Calculated properties

LaYSc2Au4Si4 (C2/m) by vdW-DF2 -> volume 21.8 Å³/atom
BaPb2 (P-3m1) by LDA -> volume 35.1 Å³/atom
Mg5CdTe3Se3 (Pmm2) by PBEsol+D3(BJ) -> volume 22.3 Å³/atom
ordered In0.75Ga0.25S (R3m) by r²SCAN+D3(BJ) -> volume 25.1 Å³/atom
Ag2CuAl3 (P3m1) by WC -> volume 15.4 Å³/atom
ordered SrLuCuSe0.5S2.5 (Cm) by HSE06 -> volume 21.6 Å³/atom
TiPd7 (Fm-3m), +1.5% biaxial strain in the (001) plane by GFN1-xTB (tight binding) -> volume 15.6 Å³/atom
Ca2LaInN (P4/mmm) by MS0 -> volume 25.2 Å³/atom
ordered K2Se0.5S2.5 (Cm) by TM -> volume 26.5 Å³/atom
MgZnS2 (P3m1), +2.4% biaxial strain in the (0001) plane by PBEsol -> volume 21.4 Å³/atom
W4TiN5 (P-6m2) by HSE06 -> volume 9.9 Å³/atom
Y3GaO (Pm-3m) by BEEF-vdW -> volume 21.0 Å³/atom
Na2AlF5 (P4/mmm) by LDA -> volume 12.2 Å³/atom
CBiO3 (R-3m) by r²SCAN+rVV10 -> volume 13.3 Å³/atom
lithium aluminum disulfide (LiAlS2) (P3m1) by PET-OMat-S+D3(BJ) (machine-learned potential) -> volume 16.7 Å³/atom
NaTaN2 (R-3m), at 2.5 GPa by SCAN -> volume 11.6 Å³/atom